Q: What does r²SCAN give for Bi3 Mn1 Pd12 (100) (space group P4/mmm, #123)?
A: The surface formation energy is 1.3 J m-2.

Task: estimate the r²SCAN result for a (101̄4) slab of geikielite (magnesium titanate) (space group R3̄, #148).
Answer: surface formation energy 1.2 J m-2

Task: estimate the r²SCAN result for Ga2 Ru1 (131) (space group Fddd, #70).
Answer: surface formation energy 1.7 J m-2

Task: estimate the r²SCAN result for Ce3 Ga1 (100) (space group Pm3̄m, #221).
Answer: surface formation energy 1.0 J m-2

Q: What does r²SCAN give for the (01-12) surface of delafossite AgAlO2 (space group R-3m)?
A: The surface formation energy is 1.0 J m-2.

Task: estimate the r²SCAN result for the (110) surface of Zr3In (space group Pm-3m).
Answer: surface formation energy 1.9 J m-2

Q: What does r²SCAN give for Ag4 Mg5 Pd6 Si16 (110) (space group F4̄3m, #216)?
A: The surface formation energy is 0.8 J m-2.

Task: estimate the r²SCAN result for a (120) slab of cohenite (iron carbide).
Answer: surface formation energy 2.3 J m-2